crystal & case & functional & remark & core-level Ru 3d5/2 binding energy (from the Fermi level, calibrated to one measured line) [eV] & core-level Ru 3d5/2 binding-energy shift (relative to the substrate's own line) [eV] & initial-state part of the Ru 3d5/2 shift (relative to the substrate's own line) [eV] & final-state (screening) part of the Ru 3d5/2 shift (relative to the substrate's own line) [eV] \\
\hline
adsorbate-free Ru(0001) & surface Ru atom (bonded to 9 Ru, and to S of the adsorbate; 0.2 Å above the adsorbate-free surface's top heavy atom) beside reacted SF6 (split into F3S (on Ru) and 3 × F (on Ru)), surface coverage 0.99 nm⁻² & r²SCAN ΔSCF on r²SCAN+rVV10 geometries & its lab check passed, but had no case like this; other products may be lower & 280.04 & 0.04 & -0.20 & 0.24 \\